## CH3* on Ir(100), surface cell area 1.19 nm²
rev-vdW-DF2 results
mean adsorption energy per adsorbate (negative if bound) (0.8 per nm²): -2.37 eV
mean adsorption energy per adsorbate (negative if bound) (3.4 per nm²): -2.39 eV
mean adsorption energy per adsorbate (negative if bound) (5.0 per nm²): -2.40 eV
mean adsorption energy per adsorbate (negative if bound) (6.7 per nm²): -2.42 eV
mean adsorption energy per adsorbate (negative if bound) (8.4 per nm²): -2.28 eV
mean adsorption energy per adsorbate (negative if bound) (10.1 per nm²): -2.13 eV

## NO overlayer on the Al/Cu-terminated η2-CuAl(001) surface, indexed with b < c < a, surface cell area 1.23 nm²
RPBE//rev-vdW-DF2 results
remark: not checked against measurements; the surface itself rearranges; at best metastable in rev-vdW-DF2
mean adsorption energy per adsorbate (negative if bound) (5.7 per nm²): -1.76 eV

## NO* on Rh(100), surface cell area 1.16 nm²
r2SCAN+rVV10//rev-vdW-DF2 results
remark: a forced packing, past saturation
mean adsorption energy per adsorbate (negative if bound) (14.6 per nm²): -2.16 eV

## adlayer of chd on Al/Ru-terminated RuAl(110), 1.77 nm² cell, chd: 1,3-cyclohexadiene
optB88-vdW//rev-vdW-DF2 results
remark: not checked against measurements; lies above a mixture of thinner and denser layers in rev-vdW-DF2
mean adsorption energy per adsorbate (negative if bound) (2.8 per nm²): -1.60 eV